Simulation summary

Within r2SCAN+rVV10, HF adsorbed on bare bixbyite-structured In2O3(111) (molecularly adsorbed at 0.56 per nm²) (remark: at best metastable, as a reacted form is lower in r2SCAN+rVV10) is found to have a deformation energy of the surface of 0.02 eV, a deformation energy of the adsorbate of 0.01 eV, an interaction energy of the deformed adsorbate and surface of -0.34 eV, a nonlocal dispersion term of the adsorption energy of -0.08 eV, a zero-point energy change on adsorption of 0.03 eV and a highest harmonic wavenumber of the adsorbate of 4025 cm-1.